Simulation summary

HSE06//r2SCAN+rVV10 predicts that Si(111), with one H on each top Si atom, after replacing 7.8 H per nm² by F (1.15 nm² cell) (remark: r2SCAN+rVV10 missed its lab check on level shifts) has a vacuum-level shift ΔE$_{vac}$ from the unmodified surface, with the slab-interior potential as reference of 2.04 eV.
r2SCAN+rVV10 predicts that fluorinated bixbyite In$_{2}$O$_{3}$(111) (3.4 bridging F/nm²) after adsorption of 0.6 HF/nm² (lateral cell area of 1.78 nm²) has a vacuum-level shift ΔE$_{vac}$ from the unmodified surface, with the slab-interior potential as reference of -0.16 eV.
RPBE//r2SCAN+rVV10 predicts that amorphous HfO2 with 6.7 OH per nm², after replacing 6.7 OH per nm² by Br (1.20 nm² cell) (remark: a rebuilt layer, which a real surface needn't reach; one patch of a glass that a learned potential made) has a vacuum-level shift ΔE$_{vac}$ from the unmodified surface, with the slab-interior potential as reference of 2.04 eV.
HSE06//r2SCAN+rVV10 predicts that rearranged F-containing amorphous SiO$_{2}$ after replacement of 1.4 O/nm² with 2 F each (lateral cell area of 1.45 nm²) (remark: one patch of a glass that a learned potential made) has a vacuum-level shift ΔE$_{vac}$ from the unmodified surface, with the slab-interior potential as reference of 0.03 eV.
HSE06//r2SCAN+rVV10 predicts that O-modified H:Si$_{0.5}$Ge$_{0.5}$(100)-(2×1) (0.8 O adsorbed per nm², initially one H per dimer atom) (lateral cell area of 1.23 nm²) (remark: a rebuilt layer, which a real surface needn't reach; one random arrangement of the alloy; r2SCAN+rVV10 missed its lab check on level shifts) has a vacuum-level shift ΔE$_{vac}$ from the unmodified surface, with the slab-interior potential as reference of 0.05 eV.
HSE06//r2SCAN+rVV10 gives hydroxylated anatase TiO$_{2}$ (001) (4.7 terminal OH nm⁻²) loaded with 0.8 HF nm⁻² (lateral cell area of 1.28 nm²) (remark: a rebuilt layer, which a real surface needn't reach) a vacuum-level shift ΔE$_{vac}$ from the unmodified surface, with the slab-interior potential as reference of -0.17 eV.
HSE06//r2SCAN+rVV10 predicts that rearranged, initially bare β-Ga$_{2}$O$_{3}$(010) with 0.7 O/nm² each replaced by 2 F (lateral cell area of 1.37 nm²) (remark: a rebuilt layer, which a real surface needn't reach) has a vacuum-level shift ΔE$_{vac}$ from the unmodified surface, with the slab-interior potential as reference of -0.43 eV.
RPBE//r2SCAN+rVV10 gives the hydroxylated (0001) surface of wurtzite ZnO, bearing 5.6 bridging OH per nm², after uptake of 5.5 HF per nm² (lateral cell area of 1.08 nm²) (remark: a rebuilt layer, which a real surface needn't reach; the polar slab has an unscreened field) a vacuum-level shift ΔE$_{vac}$ from the unmodified surface, with the slab-interior potential as reference of 2.98 eV.
r2SCAN+rVV10 gives HF-adsorbed GaAs(110) (surface density 6.7 HF nm⁻², no preadsorbed species) (lateral cell area of 1.35 nm²) (remark: this method missed its lab check on level shifts) a vacuum-level shift ΔE$_{vac}$ from the unmodified surface, with the slab-interior potential as reference of 1.51 eV.
HSE06//r2SCAN+rVV10 predicts that the (0001) surface of AlN, three quarters of its topmost aluminum atoms capped by NH$_{2}$ and the remainder by NH$_{3}$, after exchanging 9.0 NH$_{2}$ per square nanometer for chlorine (lateral cell area of 1.00 nm²) (remark: the polar slab has an unscreened field) has a vacuum-level shift ΔE$_{vac}$ from the unmodified surface, with the slab-interior potential as reference of 2.23 eV.
HSE06//r2SCAN+rVV10 predicts that F-substituted a-InGaZnO$_{4}$ (initially bare, 0.9 O nm⁻² replaced, 2 F for each) (lateral cell area of 1.16 nm²) (remark: one patch of a glass that a learned potential made) has a vacuum-level shift ΔE$_{vac}$ from the unmodified surface, with the slab-interior potential as reference of -0.43 eV.
RPBE//r2SCAN+rVV10 gives HF-adsorbed GaN(10$\bar{1}$0) (surface density 6.1 HF nm⁻², no preadsorbed species) (lateral cell area of 0.99 nm²) a vacuum-level shift ΔE$_{vac}$ from the unmodified surface, with the slab-interior potential as reference of 1.93 eV.
RPBE//r2SCAN+rVV10 gives hydroxylated α-Al$_{2}$O$_{3}$(0001) with 15.3 bridging OH/nm², after substitution of 15.3 OH/nm² by F (lateral cell area of 1.37 nm²) a vacuum-level shift ΔE$_{vac}$ from the unmodified surface, with the slab-interior potential as reference of 3.31 eV.
HSE06//r2SCAN+rVV10 gives hydroxylated rutile SnO2(110), with 4.7 terminal OH and 4.7 bridging OH per nm², after adsorbing 1.6 HF per nm² (1.29 nm² cell) (remark: sensitive to the slab's thickness) a vacuum-level shift ΔE$_{vac}$ from the unmodified surface, with the slab-interior potential as reference of -0.07 eV.
RPBE//r2SCAN+rVV10 gives NH$_{2}$/NH-terminated a-Si$_{3}$N$_{4}$ with 3.4 HCl/nm² adsorbed (rearranged structure) (lateral cell area of 1.16 nm²) (remark: a rebuilt layer, which a real surface needn't reach; one patch of a glass that a learned potential made) a vacuum-level shift ΔE$_{vac}$ from the unmodified surface, with the slab-interior potential as reference of 0.70 eV.
HSE06//r2SCAN+rVV10 predicts that a rearranged form of fluorinated monoclinic ZrO2(-111), with F, after adsorbing 3.0 HF per nm² (1.33 nm² cell) (remark: a rebuilt layer, which a real surface needn't reach) has a vacuum-level shift ΔE$_{vac}$ from the unmodified surface, with the slab-interior potential as reference of -0.07 eV.